Computed values

Formula; Symmetry; Case; Method; Remark; Result; experiment
Bi2InSbTe6; Pm; -; PBE+D3(BJ); -; mean atomic volume 32.3 Å3/atom; -
GaAlO₃; R3m; two-dimensional crystal, layer count 1; LDA; doubtful; electron affinity (EA) 4.96 eV; -
FeB-type TiSi; -; -; GGA-PBE; -; mean atomic volume 14.9 Å3/atom; -
HfNiGeSi; P2₁/m; -; GGA-PBE; doubtful: it includes the strain energy of another functional's geometry; formation energy per atom -0.39 eV atom⁻¹; -
G-phase Ti₆Ni₁₆Ge₇; -; substitutional hafnium on the titanium site (Hf_Ti), 1/6 substitution; r²SCAN; -; density of states N(E) averaged over approximately E_F ± 0.4 eV 0.632 states/eV per atom; -
alpha-CsSO₂F (010); -; 9.5 Å thin film; GGA-PBEsol; -; electron affinity (EA) 2.29 eV; -
Hf2ZrSe5Te; Cm; -; PBE+D3(BJ); -; "unit cell dimension a 14.00 Å; unit cell dimension b 3.744 Å; c-axis lattice parameter 8.986 Å; theoretical density 7.123 g cm⁻³; mean nearest-neighbour (NN) spacing 2.679 Å; lattice parameter β (conventional cell) 106.1 °"; -
AuCu3-type ScIn₃ (111); -; 12.9 Å thin film; revPBE; -; WF 3.92 eV; -
alpha-quartz SiO2; P3221; (0001) surface, 9.1 Å film; GGA-PBE; -; IP 8.34 eV; SiO2 (amorphous): ionisation energy = 9.4 eV
Sn; -; (111)-oriented film, about 8 Å thick, with germanium in place of the outermost tin; GGA-PBEsol; -; density of states N(E) averaged over approximately E_F ± 0.2 eV 0.366 states/eV per atom; -
YScInN₃; -; (010)-oriented film, thickness t ≈ 7 Å (ordered-cell indices); GGA-PBE; -; "unit cell dimension a 3.343 Å; unit cell dimension b 9.933 Å; mean nearest-neighbour (NN) spacing 2.295 Å; separation of the outermost nuclei along the surface normal 4.722 Å"; -
Au₃Cu; -; (111)-oriented film, about 9 Å thick, with mercury in place of the outermost gold; optB86b-vdW; -; calculated E_g 0.00 eV; -
Al4SbAs3; P-43m; -; GW (G0W0 from PBE); -; calculated E_g 1.25 eV; -
Sc₂YN₃; P3̄m1; neutral missing yttrium atom (V_Y), vs. pure elements, 24 atoms/cell; PET-MAD-S 1.6 (machine-learned potential); -; defect formation energy 8.21 eV; -
hcp Cu; P63/mmc; -; r²SCAN; -; density of states N(E) averaged over approximately E_F ± 0.4 eV 0.302 states/eV per atom; -
ZrMoS₄; P6̄m2; neutral molybdenum-on-zirconium antisite defect (Mo_Zr), 54-atom host supercell; r²SCAN; -; density of states N(E) averaged over approximately E_F ± 0.4 eV 0.197 states/eV per atom; -